DFT results

Sr5Fe5O14(310) surface (space group C2/m, monoclinic)
functional: r2SCAN
vacuum work function: 4.88 eV

Zn2Si2As3P (space group C2)
functional: DD-r2SCANH with spin-orbit coupling
theoretical bandgap energy: 1.81 eV

KNaPrNbO5 (space group P4/nmm)
functional: the study of doping limits (r2SCAN, against HSE06's band edges)
upper limit of the Fermi level under n-type doping, measured down from the CBM: -0.03 eV
p-type dopability limit above the valence band edge: 1.13 eV

BaSnTeO6(10-11) surface (space group P312, trigonal)
functional: r2SCAN
remark: may be polar
E_surf: 0.93 J m-2